Calculated properties

RuCp2 adsorbed on Si(111), with one F on each top Si atom (adsorbed as the whole molecule, 0.87 per square nanometre) was studied in r²SCAN+rVV10 (remark: the gap nearly closes, so it's sensitive to the cell and method; an idealized termination), where its net Bader charge of the adsorbate equals 0.15 e and its shift in the local vacuum level above the surface upon adsorption equals -0.66 eV.